Simulation summary

Compound	Symmetry	Functional	B0 [GPa]
cobalt silicide Co3Si	P63/mmc	r2SCAN meta-GGA	216